First-principles data

missing O atom with N added, near the boundary of amorphous Al2O3 on amorphous InGaZn4O7 (0.1 Å into the amorphous Al2O3 from interface 1) was studied in HSE (remark: one site in one model; a nearby site is lower; a lower state of another sort isn't counted; a lower structure may be missing; includes a wider rearrangement of the stack; not checked against measurements), where its dissociation energy for release of a free N atom, defect charge q = +2 in both initial and final states equals 2.72 eV and its detachment energy of nitrogen as a free atom when the Fermi level lies at midgap of amorphous InGaZn4O7 equals 2.72 eV. Within HISS, missing O atom with N added, near the boundary of amorphous Al2O3 on amorphous InGa3Zn2O8 (0.3 Å into the amorphous InGa3Zn2O8 from interface 1) (remark: one site in one model; includes a wider rearrangement of the stack; a lower structure may be missing; a nearby site is lower; a lower state of another sort isn't counted; not checked against measurements) is found to have a detachment energy of nitrogen as a free atom when the Fermi level lies at midgap of amorphous InGa3Zn2O8 of 2.44 eV. missing O atom with N added, near the boundary of amorphous Al2O3 on amorphous InGaZnO4 (6.4 Å into the amorphous InGaZnO4 from interface 1) was studied in HSE (remark: one site in one model; the defect moves or rebonds away from this site; a lower structure may be missing; includes a wider rearrangement of the stack; not checked against measurements), where its dissociation energy for release of a free N atom, defect charge q = +2 in both initial and final states equals 2.70 eV and its detachment energy of nitrogen as a free atom when the Fermi level lies at midgap of amorphous InGaZnO4 equals 3.44 eV. an O vacancy with added N near the interface of amorphous SiO2 on amorphous InGaZnO4 (0.8 Å into the amorphous InGaZnO4 from interface 1) was studied in HSE (remark: one site in one model; a lower structure may be missing; not checked against measurements), where its Eb(N) at EF = EC of a-InGaZnO4 (vs. free N atom, Eb > 0 means bound) equals 4.52 eV.